DFT results

compound & space group & system & functional & result \\
\hline
(PH₄)Cl·3HF & R3 & - & r2SCAN+rVV10 & bulk modulus B0 12 GPa \\
ScGa₂RhO₆ & P3̄m1 & temperature: 300 & HSE06 hybrid DFT & lattice thermal conductivity along the most conductive direction at 300 K from the Boltzmann transport equation with HSE06 32.43 W m⁻¹ K⁻¹; direction-averaged LTC in the isotopically pure limit at 300 K (phonon BTE at the HSE06 level) 28.20 W m⁻¹ K⁻¹; fractional four-phonon scattering rate Γ4/Γ_tot of heat-carrying phonons at 300 K from the HSE06 Boltzmann transport equation (BTE) 4.3 %; MFP below which phonons contribute 50% of κ_lat at 300 K (HSE06, BTE) 96.8 nm; a-axis lattice thermal conductivity at 300 K (BTE, HSE06) 32.43 W m⁻¹ K⁻¹; κ_lat along the b axis at 300 K from the phonon Boltzmann equation in HSE06 32.43 W m⁻¹ K⁻¹ \\
CoNi₃Be₅ & I4mm & - & r2SCAN meta-GGA & ρph(300 K) along the best-conducting direction (r2SCAN) 8.12 μΩ·cm; resistivity anisotropy ρ_max/ρ_min (r2SCAN) 1.44; phonon-limited resistivity at 77 K from the Ziman formula (r2SCAN) 0.68 μΩ·cm; phonon-limited TCR at 300 K 0.454 % per K; r2SCAN Drude scattering time τ at 300 K 24.4 fs; plasma energy ħω_p (r2SCAN) 4.71 eV \\
Pb₁₀Hf₃Sn₇O₃₀ & R3 & - & r2SCAN+rVV10 & enthalpy of formation -2.01 eV per atom \\
ordered Sc₀.₁₂₅Ga₀.₈₇₅N & Cm & (023)-oriented surface & r2SCAN meta-GGA & surface energy σ 1.79 J m-2 \\
Ta₃B₄ & Immm & (150)-oriented surface & r2SCAN meta-GGA & workfunction 4.59 eV \\
Ba2PbTiO6 & Fm-3m & - & r2SCAN meta-GGA & bulk modulus B0 151 GPa \\
Pa₂Fe₃Co & P6₃/mmc & - & r2SCAN meta-GGA & average interband ε2 from 800 to 2500 nm 57.5; ⟨σ_abs⟩/V over the 700–1350 nm band for a small sphere in H₂O 3.0 μm² per μm³; ⟨σ_abs⟩/V over the 400–700 nm band for a small sphere in H₂O 9.4 μm² per μm³ \\
Li₂AuTaTe₄ & P4̄2m & temperature: 300 & r2SCAN meta-GGA & lattice thermal conductivity along the c axis at 300 K (BTE, r2SCAN) 3.63 W m⁻¹ K⁻¹ \\
SrTi₂O₅ & C2 & - & r2SCAN meta-GGA & G-modulus 80 GPa; Young modulus 205 GPa \\
ZnMnSnN3 & C222 & - & r2SCAN meta-GGA & largest local moment 2.89 Bohr magnetons; magnetization 0.00 T; energy of the lowest non-ferromagnetic order relative to the ferromagnetic state -7 meV per magnetic atom \\
Al₄Si₃O₁₂ & C2/m & - & HSE06 hybrid DFT & magnetization M 0.00 μB per atom \\